Simulation summary

formula & space group & method & field gradient Vzz (Cr) [×10²¹ V/m²] & field gradient's asymmetry (Cr) & quadrupole coupling size (Cr) [MHz] & highest NQR line (Cr) [MHz] \\
\hline
CrFe4 & Fmmm & DFT-r2SCAN & -0.78 & 0.63 & 2.84 & 1.51 \\